crystal  symmetry  method  energy of formation [eV/atom]
orthorhombic ordered Al0.5In0.5As0.25Sb0.75  Amm2  PET-OMAD-S (machine-learned potential)  -0.1